Calculated properties

Crystal	Symmetry	System	Method	Result
As2Ga2In2PSb	C2	external pressure of 6 GPa	PBEsol	theoretical bandgap 0.47 eV
molybdenum vanadium telluride (MoVTe4)	P-6m2	-	LDA	average DOS within approximately ±0.2 eV of the Fermi level 0.423 states/eV per atom; spin polarisation of the electronic states near the Fermi level -14.70 %; maximum site-projected spin moment 0.681 μB
SnSiO4	Cmmm	-	PBEsol	CBM effective mass 0.27 m_e
hafnium tantalum carbide (HfTa3C4)	Pm-3m	ε_biax = +3% in the (111) plane, all other strains zero	RPBE	average DOS within approximately ±0.2 eV of the Fermi level 0.308 states/eV per atom; energy relative to the unstrained structure 42.53 meV/atom; mean in-plane stress σ∥ (positive = tensile) 18.32 GPa